Simulation summary

[GGA-PBEsol] Cu₈Cs₃Se₆ (C2/m), r2SCAN structure, axes b < c < a: mean Fermi velocity v_F = 2.54 ×10⁵ m/s